Simulation summary

According to scalar-relativistic CCSD(T), a neutral Sc atom interacting with a neutral Ir atom in vacuum (lowest-energy state found, with respect to the isolated atoms) (remark: not checked against measurements; lacks spin-orbit coupling, which matters here) has an E_int at R = 1.6 Å of 0.500 eV and an E_int at R = 1.8 Å of -3.875 eV. According to scalar-relativistic MP2, a neutral Si atom interacting with a neutral K atom in vacuum (lowest-energy state found, with respect to the isolated atoms) (remark: not checked against measurements) has an E_int at R = 0.45 Å of 884.7 eV, an E_int at R = 0.5 Å of 657.8 eV, an E_int at R = 0.6 Å of 392.4 eV, an E_int at R = 0.7 Å of 255.0 eV, an E_int at R = 0.8 Å of 175.9 eV and an E_int at R = 0.9 Å of 122.9 eV. According to scalar-relativistic LDA, a neutral Ca atom interacting with a neutral Fe atom in vacuum (lowest-energy state found, with respect to the isolated atoms) (remark: not checked against measurements) has an E_int at R = 1.1 Å of 32.45 eV, an E_int at R = 1.2 Å of 18.35 eV, an E_int at R = 1.3 Å of 9.664 eV, an E_int at R = 1.4 Å of 4.568 eV, an E_int at R = 1.5 Å of 1.752 eV and an E_int at R = 1.6 Å of -0.006 eV. At the scalar-relativistic PBE0 level, a neutral N atom interacting with a neutral Cd atom in vacuum (lowest-energy state found, with respect to the isolated atoms) (remark: not checked against measurements) shows an E_int at R = 0.45 Å of 943.1 eV, an E_int at R = 0.5 Å of 699.4 eV, an E_int at R = 0.6 Å of 386.3 eV, an E_int at R = 0.7 Å of 220.1 eV, an E_int at R = 0.8 Å of 131.0 eV and an E_int at R = 0.9 Å of 80.90 eV. At the scalar-relativistic ωB97M-V level, a neutral Ca atom interacting with a neutral Kr atom in vacuum (lowest-energy state found, with respect to the isolated atoms) (remark: not checked against measurements) shows an E_int at R = 2 Å of 4.857 eV, an E_int at R = 2.2 Å of 2.549 eV, an E_int at R = 2.4 Å of 1.401 eV, an E_int at R = 2.6 Å of 0.825 eV, an E_int at R = 2.8 Å of 0.519 eV and an E_int at R = 3 Å of 0.339 eV. According to scalar-relativistic ωB97M-V, an isolated pair of neutral Cr and Pb atoms (lowest electronic state found, relative to the separate atoms) (remark: not checked against measurements; lacks spin-orbit coupling, which matters here) has an E_int at R = 1 Å of 191.0 eV, an E_int at R = 1.1 Å of 127.7 eV, an E_int at R = 1.2 Å of 86.17 eV, an E_int at R = 1.3 Å of 57.95 eV, an E_int at R = 1.4 Å of 38.37 eV and an E_int at R = 1.5 Å of 25.29 eV. According to scalar-relativistic LDA, a neutral Na atom interacting with a neutral As atom in vacuum (lowest-energy state found, with respect to the isolated atoms) (remark: not checked against measurements) has an E_int at R = 1.1 Å of 36.50 eV, an E_int at R = 1.2 Å of 24.29 eV, an E_int at R = 1.3 Å of 16.58 eV, an E_int at R = 1.4 Å of 11.53 eV, an E_int at R = 1.5 Å of 8.098 eV and an E_int at R = 1.6 Å of 5.724 eV. At the scalar-relativistic MP2 level, a neutral Sn atom interacting with a neutral Te atom in vacuum (lowest-energy state found, with respect to the isolated atoms) (remark: not checked against measurements) shows an E_int at R = 0.9 Å of 477.2 eV, an E_int at R = 1 Å of 301.6 eV, an E_int at R = 1.1 Å of 191.5 eV, an E_int at R = 1.2 Å of 123.1 eV, an E_int at R = 1.3 Å of 80.06 eV and an E_int at R = 1.4 Å of 52.35 eV. At the scalar-relativistic CCSD(T) level, a neutral Cl atom interacting with a neutral Hf atom in vacuum (lowest-energy state found, with respect to the isolated atoms) (remark: not checked against measurements; lacks spin-orbit coupling, which matters here) shows an E_int at R = 1.6 Å of 6.334 eV, an E_int at R = 1.8 Å of -0.891 eV and an E_int at R = 2 Å of -3.974 eV. According to scalar-relativistic r2SCAN, an isolated pair of neutral Cr and As atoms (lowest electronic state found, relative to the separate atoms) (remark: not checked against measurements) has an E_int at R = 0.25 Å of 8426.4 eV, an E_int at R = 0.3 Å of 5484.2 eV, an E_int at R = 0.35 Å of 3783.1 eV, an E_int at R = 0.4 Å of 2608.6 eV, an E_int at R = 0.45 Å of 1806.9 eV and an E_int at R = 0.5 Å of 1287.7 eV. According to scalar-relativistic PBE0, an isolated pair of neutral Ti and La atoms (lowest electronic state found, relative to the separate atoms) (remark: not checked against measurements) has an E_int at R = 1.3 Å of 43.63 eV, an E_int at R = 1.4 Å of 27.82 eV, an E_int at R = 1.5 Å of 17.32 eV, an E_int at R = 1.6 Å of 10.18 eV, an E_int at R = 1.8 Å of 2.298 eV and an E_int at R = 2 Å of -0.610 eV. According to scalar-relativistic ωB97M-V, a neutral Cl atom interacting with a neutral Se atom in vacuum (lowest-energy state found, with respect to the isolated atoms) (remark: not checked against measurements) has an E_int at R = 1.8 Å of -1.141 eV and an E_int at R = 2 Å of -2.606 eV. According to scalar-relativistic Hartree-Fock, a homonuclear pair of neutral sodium atoms in isolation (lowest-energy state found, with respect to the isolated atoms) (remark: not checked against measurements) has an E_int at R = 0.35 Å of 850.0 eV, an E_int at R = 0.4 Å of 600.7 eV, an E_int at R = 0.45 Å of 437.5 eV, an E_int at R = 0.5 Å of 328.5 eV, an E_int at R = 0.6 Å of 203.8 eV and an E_int at R = 0.7 Å of 143.5 eV. According to scalar-relativistic ωB97M-V, a neutral Pd atom interacting with a neutral Ba atom in vacuum (lowest-energy state found, with respect to the isolated atoms) (remark: not checked against measurements) has an E_int at R = 1.4 Å of 41.47 eV, an E_int at R = 1.5 Å of 25.59 eV, an E_int at R = 1.6 Å of 15.36 eV, an E_int at R = 1.8 Å of 4.542 eV, an E_int at R = 2 Å of 0.222 eV and an E_int at R = 2.2 Å of -1.372 eV. At the scalar-relativistic LDA level, an isolated pair of neutral Cr and Sb atoms (lowest electronic state found, relative to the separate atoms) (remark: not checked against measurements) shows an E_int at R = 0.7 Å of 612.3 eV, an E_int at R = 0.8 Å of 378.6 eV, an E_int at R = 0.9 Å of 246.1 eV, an E_int at R = 1 Å of 162.0 eV, an E_int at R = 1.1 Å of 106.0 eV and an E_int at R = 1.2 Å of 69.07 eV. According to scalar-relativistic LDA, a neutral N atom interacting with a neutral Kr atom in vacuum (lowest-energy state found, with respect to the isolated atoms) (remark: not checked against measurements) has an E_int at R = 0.125 Å of 11768.1 eV, an E_int at R = 0.15 Å of 8472.9 eV, an E_int at R = 0.2 Å of 4887.1 eV, an E_int at R = 0.25 Å of 3148.6 eV, an E_int at R = 0.3 Å of 2123.2 eV and an E_int at R = 0.35 Å of 1454.2 eV. At the scalar-relativistic Hartree-Fock level, an isolated pair of neutral Sc and Y atoms (lowest electronic state found, relative to the separate atoms) (remark: not checked against measurements) shows an E_int at R = 0.6 Å of 842.5 eV, an E_int at R = 0.7 Å of 520.1 eV, an E_int at R = 0.8 Å of 327.8 eV, an E_int at R = 0.9 Å of 208.9 eV, an E_int at R = 1 Å of 136.7 eV and an E_int at R = 1.1 Å of 91.36 eV. At the scalar-relativistic PBE0 level, a neutral H atom interacting with a neutral Re atom in vacuum (lowest-energy state found, with respect to the isolated atoms) (remark: not checked against measurements) shows an E_int at R = 0.07 Å of 8175.0 eV, an E_int at R = 0.1 Å of 4657.3 eV, an E_int at R = 0.125 Å of 3190.2 eV, an E_int at R = 0.15 Å of 2286.2 eV, an E_int at R = 0.2 Å of 1272.0 eV and an E_int at R = 0.25 Å of 771.9 eV. According to scalar-relativistic PBE0, an isolated pair of neutral Se and Bi atoms (lowest electronic state found, relative to the separate atoms) (remark: not checked against measurements) has an E_int at R = 0.35 Å of 9676.6 eV, an E_int at R = 0.4 Å of 6692.2 eV, an E_int at R = 0.45 Å of 4723.5 eV, an E_int at R = 0.5 Å of 3369.3 eV, an E_int at R = 0.6 Å of 1819.4 eV and an E_int at R = 0.7 Å of 1061.6 eV. At the scalar-relativistic Hartree-Fock level, a neutral Rh atom interacting with a neutral Tl atom in vacuum (lowest-energy state found, with respect to the isolated atoms) (remark: not checked against measurements; lacks spin-orbit coupling, which matters here) shows an E_int at R = 1.8 Å of 11.54 eV, an E_int at R = 2 Å of 4.769 eV, an E_int at R = 2.2 Å of 1.941 eV and an E_int at R = 2.4 Å of 0.497 eV. According to scalar-relativistic LDA, a neutral K atom interacting with a neutral Sb atom in vacuum (lowest-energy state found, with respect to the isolated atoms) (remark: not checked against measurements) has an E_int at R = 1.2 Å of 76.75 eV, an E_int at R = 1.3 Å of 52.15 eV, an E_int at R = 1.4 Å of 35.26 eV, an E_int at R = 1.5 Å of 23.80 eV, an E_int at R = 1.6 Å of 16.05 eV and an E_int at R = 1.8 Å of 7.277 eV. According to scalar-relativistic MP2, a neutral Co atom interacting with a neutral I atom in vacuum (lowest-energy state found, with respect to the isolated atoms) (remark: not checked against measurements) has an E_int at R = 1.4 Å of 24.71 eV, an E_int at R = 1.5 Å of 14.93 eV, an E_int at R = 1.6 Å of 8.348 eV, an E_int at R = 1.8 Å of 1.031 eV, an E_int at R = 2 Å of -1.990 eV and an E_int at R = 2.2 Å of -3.014 eV. According to scalar-relativistic CCSD(T), a homonuclear pair of neutral lithium atoms in isolation (lowest-energy state found, with respect to the isolated atoms) (remark: not checked against measurements) has an E_int at R = 2.2 Å of -0.799 eV. At the scalar-relativistic ωB97M-V level, a neutral C atom interacting with a neutral Br atom in vacuum (lowest-energy state found, with respect to the isolated atoms) (remark: not checked against measurements) shows an E_int at R = 0.9 Å of 63.39 eV, an E_int at R = 1 Å of 37.13 eV, an E_int at R = 1.1 Å of 20.55 eV, an E_int at R = 1.2 Å of 10.29 eV, an E_int at R = 1.3 Å of 4.078 eV and an E_int at R = 1.4 Å of 0.399 eV.